Calculated properties

At the r²SCAN level, the gold interstitial in YAl₃N₄ (Cm) (remark: with the framework broken) shows an Eb of one added Au atom of -3.72 eV.